compound & symmetry & theory & surface energy [J/m²] \\
\hline
FeRh6B3 (010) surface & Cmc21, no. 36 & r²SCAN & 2.25 \\
Ti2TaSi2 (111) surface & P4/mbm, no. 127 & r²SCAN & 2.46 \\
BaCdS2 (100) surface & Pnma, no. 62 & r²SCAN & 0.61 \\
Na4FeAl3O8 (001) surface & P1, no. 1 & r²SCAN & 1.37 \\